Computed values

DFT (PBEsol) run on Nb2WTiO8(1 0 0) surface [Cmmm], 10.2 Å thick film finished: work function = 4.05 eV
DFT (PBEsol) run on MgRh2Zn2, slab model of the (100) surface, thickness ≈ 14 Å, indices referred to the ordered cell, Al substituted for the outermost Zn finished: work function = 4.31 eV
r2SCAN meta-GGA run on URuGa(10-10) surface [P-62m], 11.6 Å thick film (remark: doubtful) finished: work function = 3.19 eV
DFT-LDA run on Ag6Cu [R-3], (11-20) surface, 7.5 Å film finished: work function = 4.32 eV
r2SCAN meta-GGA run on SrRhAuGa2 [P4/nmm], (110) surface, 8.7 Å film finished: work function = 3.73 eV
DFT (PBEsol) run on IrGe [Pnma], (100) surface, 5.6 Å film finished: work function = 5.02 eV
r2SCAN+D3(BJ)-ATM run on LaIr2Al3 [Cmcm], (110) surface, 18.5 Å film finished: work function = 3.32 eV
DFT (PBEsol) run on Ta4Nb5(10-10) surface [P-3m1], 4.0 Å thick film finished: work function = 4.04 eV